Computed values

compound; system; theory; remark; result
clean W(110) surface; "reaction HfCl4 → HfCl3* + Cl* at a full inhibitor layer of N,N-dimethylaniline (bound by PhNMe2 → C8H10N* + ½ H2; 2.0 per nm²), less one molecule per cell,, 1.48 nm² of surface per supercell"; rev-vdW-DF2//r²SCAN+rVV10; "not checked against measurements; from a constrained structure, not a true saddle"; "transition-state energy relative to the separated reactants -2.92 eV; activation energy Ea referenced to the adsorbed state 0.23 eV; transition-state destabilization by the inhibitor (positive if raised), inhibited minus uninhibited surface at their respective best sites -0.30 eV"
pristine (100) surface of TiN; "reaction [C2H3O2]* + Mo(NMe2)4 → NMe2* + [C2H3O2]Mo(NMe2)3* (Mo(NMe2)4 = tetrakis(dimethylamido)molybdenum) at a full inhibitor layer of acetic acid (bound by AcOH → C2H3O2* + ½ H2; 5.6 per nm²), 1.78 nm² of surface per supercell"; r²SCAN+rVV10; "not checked against measurements; from a constrained structure, not a true saddle; its electronic state is in doubt"; "transition-state energy relative to the separated reactants 2.91 eV; activation energy Ea referenced to the adsorbed state 3.45 eV"
amorphous Al2O3 with 7.2×10¹⁴ OH/cm²; reaction WF6 → WF5* + F*, 1.11 nm² of surface per supercell; r²SCAN+rVV10; "this method missed its lab check on barriers; a higher saddle may lie on the way; one patch of a glass that a learned potential made; other bonds change too; the saddle may be that of another motion; the slab has a lower form"; transition-state energy relative to the separated reactants -1.46 eV
clean Si(001)-(2×1); reaction NH3(g) → NH2* + H* (dissociative adsorption) at the two atoms of one dimer (bare Ge and bare Ge), slab model with a 2.36 nm² lateral cell; r²SCAN+rVV10; this method missed its lab check on barriers; "transition-state energy relative to the separated reactants 0.08 eV; reverse barrier 1.16 eV"
clean Cu(111) surface; "reaction Hf(NMe2)4 → Hf(NMe2)3* + NMe2* (Hf(NMe2)4 = tetrakis(dimethylamido)hafnium) at a full inhibitor layer of butylamine (bound by BuNH2 → C4H10N* + ½ H2; 6.1 per nm²), less one molecule per cell,, 1.48 nm² of surface per supercell"; optB88-vdW//r²SCAN+rVV10; "not checked against measurements; a surface atom is drawn up, over an unknown barrier; from a constrained structure, not a true saddle; the inhibitors move aside, over an unknown barrier"; "transition-state energy relative to the separated reactants 2.73 eV; activation energy Ea referenced to the adsorbed state 3.60 eV"
As2Se3 (amorphous); reaction As-Se + H2O → As-OH + H-Se of one molecule with one As-Se bond, one site chosen for a low-lying TS, d(As–Se) = 2.52 Å, ∠As–Se–As = 87°, 3 Se on the attacked As, 2 As on the leaving Se; PBE0-D3(BJ) on r²SCAN+rVV10 geometries; "barely checked against measurements; a learned potential made the glass; probably about 0.2 eV too low, to judge by coupled cluster on molecules; includes a lasting rearrangement of the glass"; E(TS) − E(free molecule) − E(empty glass) 0.54 eV
clean Ru(0001) surface; "reaction HfI4 → HfI3* + I* at a full inhibitor layer of acetylacetone (enol) (bound by Hacac → C5H7O2* + ½ H2; 2.5 per nm²), 1.57 nm² of surface per supercell"; r²SCAN+rVV10; "not checked against measurements; from a constrained structure, not a true saddle; the inhibitors move aside, over an unknown barrier"; "transition-state energy relative to the separated reactants -2.17 eV; transition-state destabilization by the inhibitor (positive if raised), inhibited minus uninhibited surface at their respective best sites 3.41 eV"
amorphous HfO2 with 6.7×10¹⁴ OH/cm²; "reaction HfI4 → HfI4* (between the inhibitors) at a full inhibitor layer of (dimethylamino)trimethylsilane (bound by SiMe3(NMe2) + H* → SiC3H9* + C2H7N; 2.5 per nm²), less one molecule per cell,, 1.19 nm² of surface per supercell"; rev-vdW-DF2//r²SCAN+rVV10; "not checked against measurements; a higher saddle may lie on the way; a lower path may exist; one patch of a glass that a learned potential made; the top may be a constrained point on the way into the layer"; "transition-state energy relative to the separated reactants -0.37 eV; activation energy Ea referenced to the adsorbed state 0.58 eV"
α-cristobalite SiO2(101) with 4.9 single silanols per nm²; "reaction O-Hf(C5H5)(NMe2)2* + O3 → O-Hf(NMe2)2(C5H5O3)* (oxidant's insertion; following O-H* + HfCp(NMe2)3 → O-Hf(C5H5)(NMe2)2* + HNMe2; the grafted Hf is bonded to one O of the surface), 1.63 nm² cell"; rev-vdW-DF2//r²SCAN+rVV10; "not checked against measurements; a lower path may exist; a spin crossing wasn't calculated; one determinant describes ozone poorly"; "transition-state energy relative to the separated reactants -0.20 eV; reverse barrier 0.45 eV"
hydrogenated amorphous silicon nitride (SiN:H) with 20% H (modelled as Si44N62H26); reaction Si-H + H2O → Si-OH + H2 of one molecule with one Si-H bond, mean over 3 typical bonds; r²SCAN+rVV10; "barely checked against measurements; the glass is a bond-switching model; probably about 0.2 eV too low, to judge by coupled cluster on molecules"; "E(TS) − E(free molecule) − E(empty glass) 1.51 eV; Ea (from the molecule's lowest state next to the bond) 2.25 eV"
phosphosilicate glass with one P to eight Si (modelled as Si32P4O74); reaction P=O + HF → P(F)-OH of one molecule with one P=O bond, at one 1.45 Å bond picked as typical, with the attacked P bonded to O at 1.45, O at 1.57, O at 1.57 and O at 1.58 Å, and the double bond's O to 1 P; rev-vdW-DF2 on r²SCAN+rVV10 geometries; "barely checked against measurements; the glass is a bond-switching model; probably about 0.2 eV too low, to judge by coupled cluster on molecules"; "E(TS) − E(free molecule) − E(empty glass) 0.52 eV; Ea (from the molecule's lowest state next to the bond) 1.18 eV"
β-Si3N4(0001) with 6.0 OH and 6.0 NH per nm²; "reaction O-H* + Ru(EtCp)2 → O-Ru(EtCp)* + EtCpH (Ru(EtCp)2 = bis(ethylcyclopentadienyl)ruthenium) at a full inhibitor layer of bis(dimethylamino)dimethylsilane (bound by SiMe2(NMe2)2 + H* → SiC4H12N* + C2H7N; 2.0 per nm²), 1.50 nm² cell"; rev-vdW-DF2//r²SCAN+rVV10; "not checked against measurements; from a constrained structure, not a true saddle; the slab has a lower form"; "transition-state energy relative to the separated reactants 3.69 eV; activation energy Ea referenced to the adsorbed state 4.22 eV; transition-state destabilization by the inhibitor (positive if raised), inhibited minus uninhibited surface at their respective best sites 2.84 eV"
hydroxylated monoclinic ZrO2 (-111) surface with a bridging OH density of 4.5 nm⁻²; reaction O-H* + HfCp2Cl2 → O-Hf(C5H5)Cl2* + CpH (HfCp2Cl2 = dichlorobis(cyclopentadienyl)hafnium), 1.33 nm² of surface per supercell; ωB97M-V//r²SCAN+rVV10; "r2SCAN+rVV10 missed its lab check on barriers; a higher saddle may lie on the way; a lower path may exist; other bonds change too"; "transition-state energy relative to the separated reactants -0.32 eV; highest energy barrier from a minimum lying on the path itself 1.64 eV"
Si2N2O (amorphous); reaction Si-N + H2 → Si-H + H-N of one molecule with one Si-N bond, one representative scissile bond of 1.75 Å making angles of 119° and 132° at N, first shells: 1 O and 3 N around the attacked Si, 3 Si around the leaving N; r²SCAN+rVV10; "barely checked against measurements; a learned potential made the glass; other bonds change too; probably about 0.2 eV too low, to judge by coupled cluster on molecules; the highest of 2 saddles"; "E(TS) − E(free molecule) − E(empty glass) 2.89 eV; Ea (from the molecule's lowest state next to the bond) 2.45 eV"
hydrogenated amorphous silicon carbonitride (SiCN:H) with 39% H (modelled as Si36N22C28H54); reaction Si-CH3 + HBr → Si-Br + CH4 of one molecule with one Si-CH3 bond, lowest found in a search over such bonds; r²SCAN+rVV10; "barely checked against measurements; the glass is a bond-switching model; probably about 0.2 eV too low, to judge by coupled cluster on molecules; a higher saddle may lie on the way"; E(TS) − E(free molecule) − E(empty glass) 0.42 eV
amorphous TiO2 with 4.1×10¹⁴ OH/cm²; "reaction O-[C5H13O2Si]* + HfCl4 → O-HfCl3* + [C5H13O2Si]Cl* at a full inhibitor layer of trimethoxy(propyl)silane (bound by Si(nPr)(OMe)3 + H* → SiC5H13O2* + CH4O; 2.0 per nm²), 1.46 nm² of surface per supercell"; ωB97M-V//r²SCAN+rVV10; "not checked against measurements; one patch of a glass that a learned potential made; the top may be a constrained point on the way into the layer"; transition-state energy relative to the separated reactants -0.60 eV
(0001) surface of wurtzite CoO bearing 5.7 bridging OH groups per square nanometre, representing cobalt native oxide; "reaction MoCl5 → MoCl4* + Cl* at a full inhibitor layer of butanethiol (bound by BuSH + OH* → C4H9S* + H2O; 5.7 per nm²), 1.40 nm² of surface per supercell"; HSE06-D3(BJ)//r²SCAN+rVV10; "not checked against measurements; a higher saddle may lie on the way; a surface atom is drawn up, over an unknown barrier; from a constrained structure, not a true saddle; its electronic state is in doubt; the top may be a constrained point on the way into the layer"; "transition-state energy relative to the separated reactants 1.81 eV; transition-state destabilization by the inhibitor (positive if raised), inhibited minus uninhibited surface at their respective best sites 6.04 eV"
BPSG (Si28B6P4O75 model, Si:B:P = 14:3:2); reaction B-O + HF → B-F + H-O of one molecule with one B-O bond, at one 1.36 Å bond chosen for a low-energy saddle point, where the B under attack has 3 O neighbours and the leaving O has 1 B and 1 Si, its other bond lying at 139° to this one; rev-vdW-DF2 on r²SCAN+rVV10 geometries; "barely checked against measurements; the glass is a bond-switching model; probably about 0.2 eV too low, to judge by coupled cluster on molecules; the attacked bond doesn't fully break"; "E(TS) − E(free molecule) − E(empty glass) 0.60 eV; Ea (from the molecule's lowest state next to the bond) 0.95 eV"